transition-state theory on HSE06-D3(BJ)//r2SCAN+rVV10 run on low-cristobalite SiO2(101) carrying 4.9 single (Q³) SiOH groups per 100 Å², reaction Zr-O-H* + GaMe3 → Zr-O-GaMe2* + CH4 (next cycle's ligand exchange; following O-H* + ZrCl4 → O-ZrCl3* + HCl and then O-ZrCl3* + H2O → O-ZrCl2(OH)* + HCl and then O-ZrCl2(OH)* + H2O → O-ZrCl(OH)2* + HCl and then O-ZrCl(OH)2* + H2O → O-Zr(OH)3* + HCl; the grafted Zr is bonded to one O and one OH of the surface), simulation box cross-sectional area: 1.63 nm2 (remark: r2SCAN+rVV10 missed its lab check on barriers) finished: common logarithm of the reaction rate in s⁻¹ per open site under 1 Torr of reactant gas at 100 °C = 1.0, common logarithm of the reaction rate in s⁻¹ per open site under 1 Torr of reactant gas at 200 °C = 0.7, common logarithm of the reaction rate in s⁻¹ per open site under 1 Torr of reactant gas at 300 °C = 0.5, common logarithm of the reaction rate in s⁻¹ per open site under 1 Torr of reactant gas at 400 °C = 0.4, log10 of the rate constant (s⁻¹) for reaction from the adsorbed state at 100 °C = 3.6, log10 of the rate constant (s⁻¹) for reaction from the adsorbed state at 200 °C = 5.5
transition-state theory on RPBE//r2SCAN+rVV10 run on Si(100)-(2×1):H (one H per dimer atom), reaction Si-H* + Ge2H6 → Si-GeH3* + GeH4 (ligand exchange on a hydrogen-ended surface; GeH3 = germyl), simulation box cross-sectional area: 1.18 nm2 (remark: not checked against measurements) finished: common logarithm of the reaction rate in s⁻¹ per open site under 1 Torr of reactant gas at 100 °C = -33.2, common logarithm of the reaction rate in s⁻¹ per open site under 1 Torr of reactant gas at 200 °C = -25.8, common logarithm of the reaction rate in s⁻¹ per open site under 1 Torr of reactant gas at 300 °C = -20.9, common logarithm of the reaction rate in s⁻¹ per open site under 1 Torr of reactant gas at 400 °C = -17.5
transition-state theory on ωB97M-V//r2SCAN+rVV10 run on otherwise unpassivated AlN(10-10) surface, reaction GeH4(g) + NH2* → NH(GeH3)* + H2(g) (exchange with a surface group; the molecule's Ge atom gives one of its own H atoms to the leaving group, and takes the surface's) at a surface Al atom, H on an adjacent N, 1.23 nm² surface cell (remark: not checked against measurements; a lower path may exist; the reference surface relaxed to a lower form; the surface rearranged as it relaxed) finished: common logarithm of the barrier-crossing frequency per free site, in s⁻¹, from the gas at 1 Torr and 1100 °C = -4.3, common logarithm of the barrier-crossing frequency per free site, in s⁻¹, from the gas at 1 Torr and 1350 °C = -2.7, common logarithm of the barrier-crossing frequency per free site, in s⁻¹, from the gas at 1 Torr and 1600 °C = -1.6, log10 of the rate coefficient in s⁻¹ for the barrier crossing out of an intermediate at 1100 °C = 1.9, log10 of the rate coefficient in s⁻¹ for the barrier crossing out of an intermediate at 1350 °C = 3.9, log10 of the rate coefficient in s⁻¹ for the barrier crossing out of an intermediate at 1600 °C = 5.4
transition-state theory on HSE06-D3(BJ)//r2SCAN+rVV10 run on otherwise H-passivated diamond(001)-2×1, reaction H(g) + Cl* → HCl(g) (abstraction by a radical) at a surface C atom, H on an adjacent C, 1.01 nm² surface cell (remark: r2SCAN+rVV10 missed its lab check on barriers) finished: common logarithm of the barrier-crossing frequency per free site, in s⁻¹, from the gas at 1 Torr and 700 °C = 4.9, common logarithm of the barrier-crossing frequency per free site, in s⁻¹, from the gas at 1 Torr and 900 °C = 5.1, common logarithm of the barrier-crossing frequency per free site, in s⁻¹, from the gas at 1 Torr and 1100 °C = 5.2
transition-state theory on r2SCAN+rVV10 run on Ge(100)-(2×1):Br with one Br per dimer atom, etch step (*Ge)2(*GeBr)GeBr + HCl(g) → (*Ge)2GeBrCl + *GeHBr (HCl breaking the Ge-Ge dimer bond), simulation box with 1.28 nm² in-plane area (remark: this method missed its lab check on barriers) finished: log10 of the elementary-step rate per free surface site in s⁻¹ from the gas at p = 1 Torr and T = 25 °C = -25.2, log10 of the elementary-step rate per free surface site in s⁻¹ from the gas at p = 1 Torr and T = 250 °C = -13.1, log10 of the elementary-step rate per free surface site in s⁻¹ from the gas at p = 1 Torr and T = 600 °C = -6.5, log10 of the rate constant in s⁻¹ for reaction from the adsorbed state at 25 °C = -19.2, log10 of the rate constant in s⁻¹ for reaction from the adsorbed state at 250 °C = -6.1
transition-state theory on HSE06-D3(BJ)//r2SCAN+rVV10 run on (2×1) Si0.5Ge0.5(100) with one hydrogen atom chemisorbed on each atom of the surface dimers, etch step (*Ge)(*Si)Ge(OH)2 + H2O(g) → (*Ge)Ge(OH)3 + *SiH (H2O breaking the Ge-Si back bond; once the site has reacted with 1 H2O), Ge centre, initial d(Ge–O) = 1.79, 1.80 Å, d(Ge–Si) = 2.40 Å, d(Ge–Ge) = 2.44 Å, breaking the bond initially 2.40 Å long, 1.22 nm² cell (remark: r2SCAN+rVV10 missed its lab check on barriers; one random arrangement of the alloy) finished: log10 of the elementary-step rate per free surface site in s⁻¹ from the gas at p = 1 Torr and T = 25 °C = -19.9, log10 of the elementary-step rate per free surface site in s⁻¹ from the gas at p = 1 Torr and T = 250 °C = -10.5, log10 of the elementary-step rate per free surface site in s⁻¹ from the gas at p = 1 Torr and T = 600 °C = -5.5, log10 of the rate constant in s⁻¹ for reaction from the adsorbed state at 25 °C = -16.3, log10 of the rate constant in s⁻¹ for reaction from the adsorbed state at 250 °C = -4.1, log10 of the rate constant in s⁻¹ for reaction from the adsorbed state at 600 °C = 2.4
transition-state theory on rev-vdW-DF2//r2SCAN+rVV10 run on hydroxylated wurtzite ZnO(0001), with 5.6 bridging OH per nm², reaction O-Sn(iPr)(NMe2)2* + H2O → O-Sn(iPr)(NMe2)(OH)* + HNMe2 (co-reactant's ligand exchange; following O-H* + Sn(iPr)(NMe2)3 → O-Sn(iPr)(NMe2)2* + HNMe2; the grafted Sn is bonded to one O and one OH of the surface), 1.08 nm² cell (remark: r2SCAN+rVV10 missed its lab check on barriers; a higher saddle may lie on the way; a lower path may exist; the barrier may be largely the molecule's release from another site; the polar slab has an unscreened field) finished: common logarithm of the barrier-crossing frequency per free site, in s⁻¹, from the gas at 1 Torr and 200 °C = 2.4, common logarithm of the barrier-crossing frequency per free site, in s⁻¹, from the gas at 1 Torr and 300 °C = 2.4, common logarithm of the barrier-crossing frequency per free site, in s⁻¹, from the gas at 1 Torr and 400 °C = 2.3, log10 of the rate constant in s⁻¹ from the adsorbed state at 100 °C = 0.9, log10 of the rate constant in s⁻¹ from the adsorbed state at 200 °C = 3.6, log10 of the rate constant in s⁻¹ from the adsorbed state at 300 °C = 5.3
transition-state theory on rev-vdW-DF2//r2SCAN+rVV10 run on amorphous Si2N2O with 1.7 NH2, 3.4 OH and 3.4 NH per nm², etch step (*NH)2(*O)SiF + HCl(g) → (*NH)(*O)SiClF + *NH2 (HCl breaking the Si-N back bond), at the Si that starts bonded to F at 1.59, O at 1.64, N at 1.69 and N at 1.71 Å, whose 1.71 Å bond breaks, 1.18 nm² cell (remark: r2SCAN+rVV10 missed its lab check on barriers; a higher saddle may lie on the way; its edge-sharing tetrahedra may be unusually reactive; one patch of a glass that a learned potential made; one site of one small amorphous model; the saddle covers only a later part of the step; the surface is metastable, as it has a lower form) finished: log10 of the elementary-step rate per free surface site in s⁻¹ from the gas at p = 1 Torr and T = 250 °C = -0.7, log10 of the elementary-step rate per free surface site in s⁻¹ from the gas at p = 1 Torr and T = 600 °C = 0.3
transition-state theory on HSE06-D3(BJ)//r2SCAN+rVV10 run on amorphous AlOF (a-AlOF), ligand transfer F* + GeCl4 → Cl* + GeFCl3, which hands Cl to a top Al atom (originally bonded to 4 F and 2 O), periodic surface cell, 1.39 nm² in area (remark: r2SCAN+rVV10 missed its lab check on barriers; one site of one small amorphous model; the starting site has a lower form) finished: log10 of the gas-surface reaction rate per open site in s⁻¹ at 1 Torr and 150 °C, gas phase as the initial state = -4.8, log10 of the gas-surface reaction rate per open site in s⁻¹ at 1 Torr and 250 °C, gas phase as the initial state = -3.7, log10 of the gas-surface reaction rate per open site in s⁻¹ at 1 Torr and 350 °C, gas phase as the initial state = -3.0, log10 of the rate constant (s⁻¹) from the adsorbed state at 150 °C = -0.3, log10 of the rate constant (s⁻¹) from the adsorbed state at 250 °C = 2.0, log10 of the rate constant (s⁻¹) from the adsorbed state at 350 °C = 3.5
transition-state theory on RPBE//r2SCAN+rVV10 run on hydroxylated α-Al2O3(0001) surface bearing 5.1 terminal OH and 5.1 bridging OH per nm², reaction O-H* + InMe3 → O-InMe2* + CH4 (first ligand exchange), simulation box cross-sectional area: 1.37 nm2 (remark: r2SCAN+rVV10 missed its lab check on barriers) finished: common logarithm of the reaction rate in s⁻¹ per open site under 1 Torr of reactant gas at 100 °C = -11.9, common logarithm of the reaction rate in s⁻¹ per open site under 1 Torr of reactant gas at 200 °C = -9.5, common logarithm of the reaction rate in s⁻¹ per open site under 1 Torr of reactant gas at 300 °C = -7.9, common logarithm of the reaction rate in s⁻¹ per open site under 1 Torr of reactant gas at 400 °C = -6.8
transition-state theory on HSE06-D3(BJ)//r2SCAN+rVV10 run on fluorinated rutile SnO2(110), with 9.3 F per nm², ligand transfer F* + HBr → Br* + HF, which hands Br to a top Sn atom (originally bonded to 5 O and 1 F), 1.29 nm² cell (remark: r2SCAN+rVV10 missed its lab check on barriers; sensitive to the slab's thickness) finished: log10 of the gas-surface reaction rate per open site in s⁻¹ at 1 Torr and 150 °C, gas phase as the initial state = -5.0, log10 of the gas-surface reaction rate per open site in s⁻¹ at 1 Torr and 250 °C, gas phase as the initial state = -3.6, log10 of the gas-surface reaction rate per open site in s⁻¹ at 1 Torr and 350 °C, gas phase as the initial state = -2.7, log10 of the rate constant (s⁻¹) from the adsorbed state at 150 °C = 0.6, log10 of the rate constant (s⁻¹) from the adsorbed state at 250 °C = 2.7, log10 of the rate constant (s⁻¹) from the adsorbed state at 350 °C = 4.1
transition-state theory on RPBE//r2SCAN+rVV10 run on bare RuO2(110), reaction H2 → H* + H* (dissociative adsorption), 1.18 nm² cell (remark: r2SCAN+rVV10 missed its lab check on barriers; its electronic state is in doubt; r2SCAN+rVV10's magnetism here may be an artefact) finished: common logarithm of the barrier-crossing frequency per free site, in s⁻¹, from the gas at 1 Torr and 100 °C = -0.2, common logarithm of the barrier-crossing frequency per free site, in s⁻¹, from the gas at 1 Torr and 200 °C = 0.5, common logarithm of the barrier-crossing frequency per free site, in s⁻¹, from the gas at 1 Torr and 300 °C = 1.0, common logarithm of the barrier-crossing frequency per free site, in s⁻¹, from the gas at 1 Torr and 400 °C = 1.4
transition-state theory on HSE06-D3(BJ)//r2SCAN+rVV10 run on clean rutile GeO2(110) surface, etch step NF3(g) → F (on 1 Ge) + NF2 (on 1 O) (NF3 breaking its N-F bond), simulation box with 1.07 nm² in-plane area (remark: not checked against measurements; sensitive to the slab's thickness) finished: log10 of the elementary-step rate per free surface site in s⁻¹ from the gas at p = 1 Torr and T = 25 °C = -8.4, log10 of the elementary-step rate per free surface site in s⁻¹ from the gas at p = 1 Torr and T = 250 °C = -4.3, log10 of the elementary-step rate per free surface site in s⁻¹ from the gas at p = 1 Torr and T = 600 °C = -1.9, log10 of the rate constant in s⁻¹ for reaction from the adsorbed state at 25 °C = -0.3, log10 of the rate constant in s⁻¹ for reaction from the adsorbed state at 250 °C = 4.9
transition-state theory on RPBE//r2SCAN+rVV10 run on (0001) LaF3 surface, ligand transfer F* + GaCl3 → Cl* + GaFCl2, which hands Cl to a top La atom (originally bonded to 9 F), periodic surface cell, 1.33 nm² in area (remark: r2SCAN+rVV10 missed its lab check on barriers; a higher saddle may lie on the way; a lower path may exist) finished: log10 of the gas-surface reaction rate per open site in s⁻¹ at 1 Torr and 350 °C, gas phase as the initial state = -6.3, log10 of the rate constant (s⁻¹) from the adsorbed state at 150 °C = -2.5, log10 of the rate constant (s⁻¹) from the adsorbed state at 250 °C = 0.3, log10 of the rate constant (s⁻¹) from the adsorbed state at 350 °C = 2.2
transition-state theory on rev-vdW-DF2//r2SCAN+rVV10 run on clean GaAs (110), reaction H2O(g) → OH* + H* (dissociative adsorption; OH goes to the Ga atom and H to the As atom) at two top atoms that face each other across a trough (bare Ga and bare As), slab model with a 1.35 nm² lateral cell (remark: r2SCAN+rVV10 missed its lab check on barriers) finished: common logarithm of the barrier-crossing frequency per free site, in s⁻¹, from the gas at 1 Torr and 400 °C = 2.2, common logarithm of the barrier-crossing frequency per free site, in s⁻¹, from the gas at 1 Torr and 550 °C = 2.3, common logarithm of the barrier-crossing frequency per free site, in s⁻¹, from the gas at 1 Torr and 700 °C = 2.4, log10 of the rate constant in s⁻¹ from the adsorbed state at 400 °C = 7.4, log10 of the rate constant in s⁻¹ from the adsorbed state at 550 °C = 8.4, log10 of the rate constant in s⁻¹ from the adsorbed state at 700 °C = 9.1
transition-state theory on RPBE//r2SCAN+rVV10 run on clean α-MoO3(010), ligand transfer O* + SOF2 → O-SOF* + F*, which hands F to a top Mo atom (originally bonded to 6 O), periodic surface cell, 1.29 nm² in area (remark: not checked against measurements; the slab may be too thin) finished: log10 of the gas-surface reaction rate per open site in s⁻¹ at 1 Torr and 150 °C, gas phase as the initial state = -25.3, log10 of the gas-surface reaction rate per open site in s⁻¹ at 1 Torr and 250 °C, gas phase as the initial state = -20.3, log10 of the gas-surface reaction rate per open site in s⁻¹ at 1 Torr and 350 °C, gas phase as the initial state = -16.8